a search for hops corrected in HSE06 (with a learned potential, which alone relaxed some or all structures) gives F6SnZn (R-3, #148) (remark: here with no correction for the supercell's size) a V_F diffusion barrier E_mig for transport in all three directions at the HSE06 level of 1.237 eV.